DFT results

Calculations on WSSe (space group P3m1) (+0.8% biaxial strain in the (0001) plane) with SevenNet-0+D3(BJ) (machine-learned potential) yield a volume per atom of 18.9 Å³ per atom.
Calculations on TaNbO5 (space group P1) (P1 order with 67% unlike pairs) with DFT (PBE) (remark: doubtful: the cells may differ in a second way, such as a distortion that only some of them made, so their differences needn't come from the stated change) yield a volume per atom of 14.2 Å³ per atom.
With r2SCAN meta-GGA, we obtain for ordered Sn0.25Ge0.75 (space group P6_3mc) ((0001) biaxial strain, ε = +1%) a theoretical bandgap of 0.00 eV.
With MACE-MPA-0 (machine-learned potential), we obtain for GST124 (GeSb2Te4) (space group R-3m) (ε_[1-100] = -0.75%, uniaxial) a volume per atom of 30.4 Å³ per atom.
Calculations on Fe5Co (space group P-3m1) (-0.8% biaxial strain in the (0001) plane) with r2SCAN meta-GGA yield a mean density of states in a window of roughly ±0.2 eV centred on E_F of 0.776 states/eV per atom, a spin polarization around the Fermi energy of -67.11 % and a highest spin moment of any atom of 2.725 μB.
Calculations on La4Se3 (space group R-3m) with PET-OMat-S (machine-learned potential) yield an enthalpy of formation of -1.64 eV/atom.
With AM05, we obtain for Al2PtCo (space group P4/mmm) a net magnetic moment μ of 0.18 μB/atom.
Calculations on TiWMoRuO8 (space group Pm) (using the HfMoWTiO8 cell parameters) with DFT (PBEsol) yield a mean density of states in a window of roughly ±0.4 eV centred on E_F of 0.483 states/eV per atom.